DFT results

formula	symmetry	method	remark	electronic thermal conductivity by Wiedemann Franz at 300 K [W/(m K)]	lattice thermal conductivity along a at 300 K by the Boltzmann equation in r2SCAN [W/(m K)]	lattice thermal conductivity along b at 300 K by the Boltzmann equation in r2SCAN [W/(m K)]	lattice thermal conductivity along c at 300 K by the Boltzmann equation in r2SCAN [W/(m K)]	mean lattice thermal conductivity with one isotope of each element at 300 K by the Boltzmann equation in r2SCAN [W/(m K)]	lattice thermal conductivity in its best direction at 300 K by the Boltzmann equation in r2SCAN [W/(m K)]
Nb3N2	R-3c	r²SCAN	without scattering by electrons; metallic, and in good metals electrons carry most of the heat; the lattice part leaves out scattering by electrons, so may be too high	16.00	57.88	57.88	57.20	57.70	57.88